Computed values

Compound	Space group	Method	Result
ScIn3AlGaN6	Cm, no. 8	PBE	volume per atom 14.3 A^3/atom
Pd	-	optB86b-vdW	near-Fermi-level density of states (DOS, window half-width ≈ 0.2 eV) 2.115 states/eV per atom; mean Fermi velocity ⟨vF⟩ 2.918 10⁵ m/s